4H-silicon carbide in P6_3mc, titanium–chlorine defect pair (Ti(Si)–Cl(C)), 4H polytype, charge 0, spin 1/2, on the quasi-cubic site of C and the quasi-cubic site of Si, about Cs symmetry, nucleus: Ti with 4 C at 1.96 to 2.39 Å, 1 Cl at 2.41 Å and 1 Si at 2.64 Å, part of the defect and with the most spin by r²SCAN on HSE06 geometries (remark: transition-metal guests' couplings missed their lab check; the ground state is unsure; the orbital term is left out, and may be large; in a test radical the isotropic part was over 25% off the all-electron value) -> A_dip(⁴⁷Ti) (A∥ = A_iso + 2A_dip) 10.4 MHz
2H-aluminum nitride, titanium–sulfur defect pair (Ti(Al)–S(N)), charge +1, spin 1/2, about Cs symmetry, nucleus: Ti with 4 N at 1.91 to 2.38 Å and 1 S at 2.36 Å, part of the defect and with the most spin by DFT-HSE06 (remark: transition-metal guests' couplings missed their lab check; the orbital term is left out, and may be large) -> A_dip(⁴⁷Ti) (A∥ = A_iso + 2A_dip) 14.6 MHz
m-hafnium oxide, titanium–fluorine defect pair (Ti(Hf)–F(O)), charge 0, spin 1/2, on the O site with 3 Hf at a mean 2.08 Å, about C1 symmetry, nucleus: Ti with 6 O at 2.00 to 2.32 Å and 1 F at 2.21 Å, part of the defect and with the most spin by DD-PBE0 on HSE06 geometries (remark: transition-metal guests' couplings missed their lab check; the orbital term is left out, and may be large) -> A_dip(⁴⁷Ti) (A∥ = A_iso + 2A_dip) 18.1 MHz
MgO (magnesium oxide) in Fm-3m, titanium–fluorine defect pair (Ti(Mg)–F(O)), charge 0, spin 3/2, about Cs symmetry, nucleus: Ti with 5 O at 2.22 to 2.23 Å and 1 F at 2.28 Å, part of the defect and with the most spin by r²SCAN on HSE06 geometries (remark: transition-metal guests' couplings missed their lab check; the orbital term is left out, and may be large; in a test radical the isotropic part was over 25% off the all-electron value) -> A_dip(⁴⁷Ti) (A∥ = A_iso + 2A_dip) -0.99 MHz